According to DFT-r2SCAN, V5CrGe2 (P-4m2) has an elastic stiffness constant C11 of 308 GPa, an elastic stiffness constant C12 of 108 GPa, an elastic stiffness constant C13 of 93.2 GPa, an elastic stiffness constant C33 of 366 GPa, an elastic stiffness constant C44 of 85.3 GPa and an elastic stiffness constant C66 of 86.0 GPa.
At the DFT-r2SCAN level, orthorhombic GaZn5 (No. 38) shows an elastic stiffness constant C55 of 14.6 GPa and an elastic stiffness constant C66 of 9.2 GPa.
At the DFT-r2SCAN level, La2MoN4 (P21/c) shows an elastic stiffness constant C46 of -5.6 GPa.
At the r2SCAN+rVV10 level, triclinic C21H28Cl6O3 (No. 1) shows an elastic stiffness constant C44 of 8.0 GPa, an elastic stiffness constant C55 of 8.5 GPa, an elastic stiffness constant C66 of 5.8 GPa, an elastic stiffness constant C14 of 2.1 GPa, an elastic stiffness constant C15 of 3.5 GPa and an elastic stiffness constant C16 of 2.0 GPa.
According to r2SCAN+U, monoclinic Ba2FeO5Sc (No. 11) has an elastic stiffness constant C11 of 125 GPa, an elastic stiffness constant C12 of 55.4 GPa, an elastic stiffness constant C13 of 94.2 GPa, an elastic stiffness constant C22 of 216 GPa, an elastic stiffness constant C23 of 69.2 GPa and an elastic stiffness constant C33 of 187 GPa.
At the r2SCAN+rVV10 level, monoclinic Ba6S5Te (No. 12) shows an elastic stiffness constant C44 of 33.3 GPa, an elastic stiffness constant C55 of 33.7 GPa, an elastic stiffness constant C66 of 25.0 GPa, an elastic stiffness constant C15 of -11.7 GPa, an elastic stiffness constant C25 of 11.5 GPa and an elastic stiffness constant C35 of -0.2 GPa.
At the DFT-r2SCAN level, monoclinic K4O4Si (No. 14) shows an elastic stiffness constant C46 of -2.0 GPa.
According to r2SCAN+rVV10, triclinic C4H6CdO6 (No. 2) has an elastic stiffness constant C44 of 28.1 GPa, an elastic stiffness constant C55 of 19.7 GPa, an elastic stiffness constant C66 of 9.0 GPa, an elastic stiffness constant C14 of -1.9 GPa, an elastic stiffness constant C15 of -9.0 GPa and an elastic stiffness constant C16 of -0.2 GPa.
At the DFT-r2SCAN level, CaPd4Bi2 (P42/mnm) shows an elastic stiffness constant C11 of 101 GPa, an elastic stiffness constant C12 of 84.9 GPa, an elastic stiffness constant C13 of 88.5 GPa, an elastic stiffness constant C33 of 156 GPa, an elastic stiffness constant C44 of 31.8 GPa and an elastic stiffness constant C66 of 37.8 GPa.
At the DFT-r2SCAN level, orthorhombic CoHfIn (No. 63) shows an elastic stiffness constant C44 of 62.2 GPa, an elastic stiffness constant C55 of 53.2 GPa and an elastic stiffness constant C66 of 40.9 GPa.
At the r2SCAN+rVV10 level, monoclinic FeK3Se3 (No. 14) shows an elastic stiffness constant C11 of 36.9 GPa, an elastic stiffness constant C12 of 11.8 GPa, an elastic stiffness constant C13 of 18.6 GPa, an elastic stiffness constant C22 of 28.4 GPa, an elastic stiffness constant C23 of 12.0 GPa and an elastic stiffness constant C33 of 38.5 GPa.
According to DFT-r2SCAN, monoclinic Pd2SnY (No. 11) has an elastic stiffness constant C46 of 1.8 GPa.